Formula, Symmetry, Case, Theory, Remark, Result
an isolated pair of neutral I and Tl atoms, -, "lowest electronic state found, spin-unrestricted", scalar-relativistic r2SCAN, -, spin-squared expectation value ⟨S²⟩ at 0.9 Å 0.01; spin-squared expectation value ⟨S²⟩ at 1 Å 0.00; spin-squared expectation value ⟨S²⟩ at 1.1 Å 0.00; spin-squared expectation value ⟨S²⟩ at 1.2 Å 0.00; spin-squared expectation value ⟨S²⟩ at 1.3 Å 0.00; spin-squared expectation value ⟨S²⟩ at 1.4 Å 0.00
wurtzite-structure AlN with 6.25% of its cation sites occupied by B, -, "0 GPa, Al₄₅B₃N₄₈ quasirandom supercell, single configuration", DFT (LDA), the same calculation in r2SCAN+rVV10 missed its lab check, k_t² 7.1 %
amorphous indium zinc oxide with an atomic In:Zn ratio of 2:1, -, "In atom (neighbours O at 2.10, 2.12, 2.12 and 2.18 Å; H at 1.75 Å; nearest metal In at 3.22 Å; 1.75 Å from the defect) at interstitial H (charge -1; as H on metal; nearest metals In at 1.8 Å, In at 1.9 Å, Zn at 2.9 Å, In at 3.0 Å and Zn at 3.4 Å)", LAK on r2SCAN geometries, "such values missed their lab check, which had only other elements; a learned potential made the glass; usually not the lowest form at this charge; the sign means little, as η is near 1", ¹¹⁵In quadrupolar coupling constant C_Q -273 MHz; electric field gradient asymmetry parameter 0.93
"TiN(111) with a full layer of O in place of the next N layer, with adsorbed Mo(CO)₆", -, "not dissociated, surface concentration 1.08E14 cm-2", rev-vdW-DF2, not checked against measurements; an idealized termination, adsorption energy (negative if bound) -0.35 eV
amorphous Al₂O₃ with 7.2 OH/nm², -, "reaction SiMe(NMe2)3 → SiMe(NMe2)2* + NMe2* (SiMe(NMe2)3 = tris(dimethylamino)(methyl)silane), cell footprint 1.11 nm²", ωB97M-V//r2SCAN+rVV10, r2SCAN+rVV10 missed its lab check on barriers; a lower path may exist; one patch of a glass that a learned potential made; the slab has a lower form, reaction barrier from the adsorbed state 1.86 eV; ΔETS (vs. separated reactants) 0.55 eV
CH₂CC* → CHCC* + H* step on an IrSi(011) slab, -, -, non-spin-polarized r2SCAN+rVV10//rev-vdW-DF2, the same calculation in rev-vdW-DF2 missed its lab check; these minima needn't be the lowest, forward barrier height from the neighboring reactant-side minimum to the saddle point 1.192 eV; reverse barrier from the local minimum just after the transition state 1.201 eV
the reaction SiC* → C* + Si* on Al/Ir-terminated IrAl(110), -, -, rev-vdW-DF2, this method missed its lab check, "forward barrier Ea,fwd, referenced to the adsorbed reactant 0.51 eV"
O at the Ir(111)/N-terminated wurtzite AlN(0001̄) coincidence interface, -, "areal solute density 1/0.77 nm⁻², commensurate 4:3 surface cells, θ = 30°, ε(AlN) = 1%, 1%", RPBE, "not checked against measurements; an idealized interface, with no sites tried inside the AlN; a lower, rearranged form isn't counted", "segregation energy at the most stable site, relative to a substitutional site in bulk Ir (negative = favorable segregation) -1.92 eV"
amorphous InGaZnO4, -, "reaction Ga-O + HF → Ga-F + H-O of one molecule with one Ga-O bond, at one 1.91 Å bond picked for a low transition state, with the attacked Ga bonded to 5 O, and the leaving O to 2 Ga and 1 In at angles of 104° and 105° to the bond", r2SCAN+rVV10, this method missed its lab check on reaction energies; a learned potential made the glass; other bonds change too; the search is unsure in glasses with a metal; the molecule falls apart with no barrier, "energy of reaction from the separated gas molecule and glass, negative when energetically favored -1.22 eV"
bare W(110) surface, -, "tetrakis(dimethylamido)hafnium adsorbed on a full inhibitor layer of isopropanol (bound by iPrOH → C3H7O* + ½ H2; 4.0 per nm²), less one molecule per cell,, cell footprint 1.48 nm²", rev-vdW-DF2//r2SCAN+rVV10, not checked against measurements, molecular adsorption energy (negative if bound) -0.60 eV
amorphous gallium zinc oxide with an atomic Ga:Zn ratio of 1:1, -, "H atom (neighbours Ga at 1.65 Å (which has 3 O), Zn at 1.83 Å (3 O); nearest O at 2.53 and 2.87 Å) at an O vacancy holding two H (charge 0; as two H on metals; the missing O was bonded to 2 Ga and 2 Zn; nearest metals Ga at 1.9 Å, Zn at 2.3 Å, Zn at 2.7 Å, Zn at 3.0 Å and Ga at 3.0 Å)", HSE06 on r2SCAN geometries, "such values missed their lab check, which had only other elements; a learned potential made the glass", ²H NMR quadrupolar coupling parameter C_Q 0.048 MHz; electric field gradient asymmetry parameter 0.81
Cl_O in amorphous In-Ga-Zn-O (In:Ga:Zn = 1:3:6), -, "on O site, pre-defect bond distances 1.84 Å to Ga and 1.99/2.01/2.07 Å to Zn, EC − EF = 0, w.r.t. ½Cl₂ and ½O₂", HSE06 (relaxed in HSE06), a learned potential made the glass; not checked against measurements; one site in one model, formation energy of the defect in the +1 charge state 1.90 eV; formation energy of the defect in the -1 charge state 3.10 eV
reaction 5 Rh(acac)(CO)2(g) + 3 SiHCl3(g) + 11/2 H2(g) → Rh5Si3(s) + 5 CH3CCH(g) + 5 CH2CO(g) + 10 CO(g) + 9 HCl(g) + 5 H2O(g), -, acac: acetylacetonate, ωB97M(2) with measured sublimation enthalpies and rev-vdW-DF2's formation energy of the solid, the same calculation in ωB97M-V missed its lab check, enthalpy change of the reaction at 298 K 18.50 eV
an isolated pair of neutral Ne and P atoms, -, "lowest electronic state found, spin-unrestricted", scalar-relativistic r2SCAN, -, spin-squared expectation value ⟨S²⟩ at 0.8 Å 0.76; spin-squared expectation value ⟨S²⟩ at 0.9 Å 0.76; spin-squared expectation value ⟨S²⟩ at 1 Å 0.76; spin-squared expectation value ⟨S²⟩ at 1.1 Å 0.76; spin-squared expectation value ⟨S²⟩ at 1.2 Å 0.76; spin-squared expectation value ⟨S²⟩ at 1.3 Å 0.76
WSi₂ (tungsten silicide), I4/mmm, "C11b-type, uniaxial deformation normal to the (001) plane, zero transverse strain", RPBE, -, true tensile stress at 1.2% strain 5.87 GPa; true tensile stress at 3% strain 13.4 GPa; true tensile stress at 6% strain 22.9 GPa; true tensile stress at 9% strain 29.5 GPa
amorphous SiO2 of low density, -, "reaction Si-O + HF → Si-F + H-O of one molecule with one Si-O bond, at one 1.62 Å bond picked as typical, with the attacked Si bonded to 4 O, and the leaving O to 2 Si at an angle of 129° to the bond, with the molecule beside it, before it reacts", r2SCAN+rVV10, the glass is a bond-switching model, Bader effective charge of the Si being attacked 3.26 e; Bader charge on the leaving O atom -1.62 e; net Bader charge on the reacting molecule's F -0.80 e; Bader charge on the transferred H atom 0.77 e
rhombohedral yttrium oxide fluoride, R3̄m, Zr_Y, DD-RSH-CAM, less sure for a partly filled d or f shell; a charge may not be stable; the carriers may be the host's own; the host's gap may be too wide; this method missed its lab check, transition level ε(1-/2-) measured from the VBM 7.67 eV; transition level ε(1-/2-) measured down from the CBM 0.86 eV; transition level ε(2-/3-) measured from the VBM 7.88 eV; transition level ε(2-/3-) measured down from the CBM 0.64 eV
CH₃C adlayer on the Si-terminated NbSi₂ (101̄2) facet, -, 1.53 nm² of surface per periodic cell, rev-vdW-DF2, not checked against measurements; the surface itself rearranges, "average formation energy per adsorbate at a coverage of 6.5 nm⁻², relative to gas-phase CH₄ and H₂ 1.83 eV; average formation energy per adsorbate at a coverage of 7.8 nm⁻², relative to gas-phase CH₄ and H₂ 1.94 eV; average formation energy per adsorbate at a coverage of 9.8 nm⁻², relative to gas-phase CH₄ and H₂ 2.20 eV; average formation energy per adsorbate at a coverage of 10.4 nm⁻², relative to gas-phase CH₄ and H₂ 2.36 eV"
gas-phase dissociative electron attachment e⁻ + ZnEt(NiPr2) → Zn(NiPr2)⁻ + C2H5, -, -, ωB97M-V//ωB97X-D3(BJ), not checked against measurements, thermochemical threshold at 0 K 1.72 eV
hydroxylated m-HfO₂(1̄11) with 2.3 terminal and 2.3 bridging OH groups per nm², -, "reaction O-H* + O-Hf(NEt2)3* → (O)2Hf(NEt2)2* + HNEt2 (later ligand exchange; following O-H* + Hf(NEt2)4 → O-Hf(NEt2)3* + HNEt2; the grafted Hf is bonded to two O of the surface), cell cross-section 1.31 nm² parallel to the surface", transition-state theory on ωB97M-V//r2SCAN+rVV10, r2SCAN+rVV10 missed its lab check on barriers; a higher saddle may lie on the way; the products lie above the transition state, lg(k/s⁻¹) at 100 °C 3.1; lg(k/s⁻¹) at 200 °C 5.2; lg(k/s⁻¹) at 300 °C 6.6; lg(k/s⁻¹) at 400 °C 7.6
pristine Co(0001), -, "surface Co atom (bonded to 9 Co, and to Cl of the adsorbate; 0.1 Å above the adsorbate-free surface's top heavy atom; one of 5 alike) beside the adsorbed product of the step MoO2Cl* → MoO2* + Cl* (earlier: MoO2Cl2 dissociates at its bond to Cl), adsorbate coverage of 1.19 per nm²", PBEsol ΔSCF on r2SCAN+rVV10 geometries, "its lab check passed, but had no case like this; the product may have lower forms; about the mean of a spin-split line", Co 2p3/2 BE shift from the substrate signal -0.19 eV
adsorbed CH₃CH₂CH₂C on Co/Si-terminated CoSi(100), -, -, r2SCAN+rVV10//rev-vdW-DF2, the same calculation in rev-vdW-DF2 missed its lab check; the slab's lower magnetic state isn't used, reaction energy of formation from gaseous CH₄ and gaseous H₂ 2.95 eV
"AlH₂(CH₃) adsorbate on Al₃Ta(110), Al-terminated", -, -, rev-vdW-DF2, -, "minimum Al(ads)-Al(surf) bond distance 2.64 angstrom; d_min(Al–Ta), adsorbate Al to surface Ta 2.80 angstrom; d_min(H–Al), adsorbate H to surface Al 1.74 angstrom; Al–C bond length in the adsorbate 1.97 angstrom; C–H bond length in the adsorbate 1.10 angstrom; Al–H bond length in the adsorbate 1.79 angstrom"
the gas-phase reaction ZrCl3(hfac) → ZrCl3 + hfac, -, hfac: hexafluoroacetylacetonato, CCSD(T)//PBE0-D3(BJ), not checked against measurements, bond dissociation energy at 298 K (as an enthalpy) 493.1 kJ mol⁻¹
baddeleyite (zirconium oxide), -, "Ag_Zr, most stable geometry for each charge state", DFT (r2SCAN), not checked against measurements, "relaxation volume of the defect with charge -1, electron chemical potential at the VBM 2.1 Å3; relaxation volume of the defect with charge -1, electron chemical potential at the CBM 2.0 Å3; rate of change of the formation energy with equibiaxial tensile strain in (001), charge -1, Fermi level at the top of the valence band -129 meV/%; strain derivative of the defect formation energy under uniaxial tension along [100], charge state -1, Fermi level at the VBM -13 meV/%"
the gas-phase reaction SiF(CH3)3 → Si(CH2)(CH3)2 + HF, -, -, r2SCAN+rVV10//PBE0-D3(BJ), the same calculation in ωB97M-V missed its lab check on main-group barriers; the saddle lies below the separated products, single-step activation enthalpy at 298 K 334.9 kJ mol⁻¹
amorphous MgAl2O4, -, "reaction Al-O + H2O → Al-OH + H-O of one molecule with one Al-O bond, at the bond with the lowest transition state found", r2SCAN+rVV10, "barely checked against measurements; a learned potential made the glass; probably about 0.2 eV too low, to judge by coupled cluster on molecules; the search is unsure in glasses with a metal; the molecule may have easier ways to react; includes the molecule's move from another atom, where it may react more easily", Ea (from the molecule's lowest state next to the bond) 0.52 eV
bare Mo(110), -, "adsorbed product of the step OMe* → O* + CH3* (earlier: OMe is adsorbed alone), coverage 0.89 per nm²", r2SCAN on r2SCAN+rVV10 geometries, the product may have lower forms, work function with the adsorbate present 4.38 eV
gaseous trichloro(propyl)silane (Si(nPr)Cl3), -, "C atom (bonded to 3 H and C), free gas-phase molecule", HSE06 ΔSCF on r2SCAN+rVV10 geometries, -, "C 1s ionization potential (IP, relative to vacuum, aligned to one experimental line) 290.80 eV; C 1s CLS relative to C coordinated to 4 H in an isolated CH₄ molecule -0.04 eV"
N-for-O substitution at the (100) 180° domain wall of tetragonal PbTiO₃, -, "film lattice parameters a and b pinned to SrTiO₃, defect charge -1, on site (0.5, 0, 0.5) of the non-polar prototype cell, one defect in every 65 Å² of wall plane, wall held planar throughout its motion", r2SCAN on r2SCAN+rVV10 geometries, not checked against measurements, activation energy for motion of an equal area of pristine domain wall 0.331 eV
wurtzite ZnO with Se on 4.17% of the anion sites, -, "stress-free, Zn48O46Se2 cell", DFT (LDA), not checked against measurements, k_t² 7.1 %
Nb(110) with a terrace F coverage of 0.8 nm⁻², -, "etch step *NbO + *F → NbOF(g) (the Nb is an adatom, and takes F from the terrace), simulation cell with a 1.23 nm² cross-section parallel to the surface", RPBE//r2SCAN+rVV10, not checked against measurements; its electronic state is in doubt; the open-shell product is less sure, overall reaction energy to the desorbed products 3.71 eV